Simulation summary

1. hexagonal Sr5Si7 (P-62m), (30-32) slab: r2SCAN+rVV10 γ_surf 0.8 J/m^2
2. HfZrO4 (P-4m2), (100) surface: DFT (r2SCAN) γ_surf 1.5 J/m^2
3. tetragonal PrNi2Bi2 (P4/nmm), (104) slab, spin polarisation off: r2SCAN+rVV10 γ_surf 1.0 J/m^2
4. PbAl2Br8 (C2/m), (110) surface: r2SCAN+rVV10 γ_surf 0.1 J/m^2
5. rhombohedral Zn2GeO4, (21-31) slab: DFT (r2SCAN) γ_surf 1.0 J/m^2
6. orthorhombic HfTaRe (Imma), (100) slab: DFT (r2SCAN) γ_surf 3.1 J/m^2
7. μ-Nb6Fe7 (R-3m), (0001) surface: DFT (r2SCAN) γ_surf 2.7 J/m^2
8. tetragonal Ga2GeTe (I-42d), (102) slab: r2SCAN+rVV10 γ_surf 0.8 J/m^2
9. rhombohedral CaMn(CO3)2 (R-3), (10-14) slab: r2SCAN+U γ_surf 0.5 J/m^2
10. orthorhombic ordered Ba0.4Sr0.4Ca0.2TiO3 (Amm2), (010) slab: DFT (r2SCAN) γ_surf 1.1 J/m^2
11. La2MgNi9 (R3m), (0001) surface: DFT (r2SCAN) γ_surf 1.5 J/m^2
12. LuCuO2 (P63/mmc), (10-10) surface: DFT (r2SCAN) γ_surf 0.9 J/m^2